Crystal	Symmetry	System	Functional	Remark	net spin magnetic moment per cell [μB]	Largest atomic spin magnetic moment [μB]
HfZrS2Se2	P3m1	N substituting for S (next to 3 Zr), 1 in 8	DFT-HSE06	doubtful	0.000	0.000
Mg2SnSiO6	R3	In substituting for Si, 1 in 4	DFT-PBE	-	1	0.070
thiogallate-type CdAl₂S₄	-	gold incorporated on the cadmium sublattice, 1/5 substitution	AM05	-	0.999	0.265
gamma-LiBO₂	-	cobalt incorporated on the boron sublattice, 1/8 substitution	DFT-PBE	-	4	2.890
galena (PbS)	Fm-3m	neutral sulfur-on-lead antisite defect, cell size N_atoms = 32	DFT (LDA)	-	2	0.780
Au2 Ba1 O4	I4₁/a	neutral gold vacancy defect, cell size N_atoms = 28	DFT (LDA)	-	3	0.378
ordered In₀.₅Al₀.₅Sb	P3m1	neutral indium vacancy defect (site 1 of 3), cell size N_atoms = 36	DFT-PBE	doubtful: the moment doesn't fit the electron count, so bands are partly filled on this k-mesh	0.548	0.089
YAlN2	R-3m	Zn substituting for Y, 1 in 7	PBE0	doubtful	0.000	0.000
Mo2 Re1 S8 Ta1	Imm2	antimony incorporated on the sulfur sublattice (site 4 of 4), dopant: Sb, 6.25%	optB88-vdW	doubtful: the moment doesn't fit the electron count, so bands are partly filled on this k-mesh	0.872	0.254
Cu3 Na1 Se4 Ti1	P-43m	magnesium incorporated on the sodium sublattice, 1/4 substitution	DFT-PBE	-	0.979	0.172
ordered BaZr₀.₅Ti₀.₅O₃	P4mm	neutral oxygen vacancy defect (next to 2 Zr), cell size N_atoms = 30	DFT-PBEsol	doubtful	0.427	0.034
Cr1 Na1 S1 Se1	R3m	neutral sodium vacancy defect, cell size N_atoms = 28	LDA+U	doubtful: the moment doesn't fit the electron count, so bands are partly filled on this k-mesh	20.44	3.222
Sn3Ge2SiN8	Imm2	Bi substituting for Ge, 1 in 4	DFT-HSE06	doubtful	0.496	0.093
2H-CuAlO₂	P6₃/mmc	neutral copper vacancy defect, cell size N_atoms = 32	DFT-PBE	doubtful	0.000	0.000
Cd2 O7 Zn5	R3m	nitrogen incorporated on the oxygen sublattice (site 5 of 7), dopant: N, 4.76%	DFT (LDA)	doubtful: the moment doesn't fit the electron count, so bands are partly filled on this k-mesh	0.748	0.264
Al2 Mg3 O6	R3m	nitrogen incorporated on the oxygen sublattice (site 1 of 6), dopant: N, 16.7%	DFT-r2SCAN	-	1	0.693
Al2 Ga1 In3 N6	P3m1	neutral nitrogen vacancy defect (next to 1 Ga and 3 In), cell size N_atoms = 36	DFT-PBE	doubtful	0.122	0.012
O4 Sn1 Ti1	I-4m2	gallium incorporated on the tin sublattice, 1/5 substitution	DFT-PBE	-	1	0.243
Cr2 Mg1 O4	I4₁/amd	neutral chromium-on-magnesium antisite defect, cell size N_atoms = 28	DFT-r2SCAN	-	4	3.473
ordered Ga₀.₇₅Al₀.₂₅N	P-43m	neutral aluminum vacancy defect, cell size N_atoms = 32	PBE+D3(BJ)	-	3	0.693
Ca1 P2 Zn2	P-3m1	neutral hydrogen in an interstitial position, cell size N_atoms = 30	DFT-PBEsol	doubtful	0.250	0.021
antiperovskite Ca₃PbO	-	manganese incorporated on the lead sublattice, 1/8 substitution	DFT-r2SCAN	doubtful: the moment doesn't fit the electron count, so bands are partly filled on this k-mesh	5.5	4.619
stannite-type Cu₂CdSnSe₄	-	neutral tin vacancy defect, cell size N_atoms = 32	DFT-PBEsol	doubtful	0.427	0.022
ordered Sn₀.₂₅Ge₀.₃₇₅Si₀.₃₇₅	P3m1	arsenic incorporated on the silicon sublattice (next to 1 Ge and 3 Si), dopant: As, 8.33%	DFT-PBEsol	doubtful	0.214	0.013
zinc blende Si₀.₅Ge₀.₅	-	neutral hydrogen in an interstitial position, cell size N_atoms = 54	DFT-PBE	doubtful: the moment doesn't fit the electron count, so bands are partly filled on this k-mesh	0.744	0.013
CdSbS2Br	C2/m	neutral Sb vacancy, 30-atom cell	PBE0	doubtful	0.500	0.098
monoclinic HfO₂	-	neutral hafnium vacancy defect, cell size N_atoms = 24	DFT-r2SCAN	-	4	0.812
S2 Se1 Zn3	R3	indium incorporated on the zinc sublattice (site 4 of 4), 1/12 substitution	r2SCAN+rVV10	-	0.953	0.261
CrOCl	-	neutral Cl vacancy in a sheet, 24-atom cell	DFT (LDA)	-	25	3.481
MnZnAl4Te8	P1	neutral Al vacancy (site 2 of 2), 28-atom cell	DFT (LDA)	-	7	4.094
C4 Hf1 Sn3	P-43m	neutral tin vacancy defect, cell size N_atoms = 32	DFT-PBE	-	2.028	0.132
ordered W₀.₅Mo₀.₅Se₀.₅Te₁.₅	P-3m1	bismuth incorporated on the tellurium sublattice (site 2 of 3), 1/18 substitution	revPBE	doubtful	0.194	0.021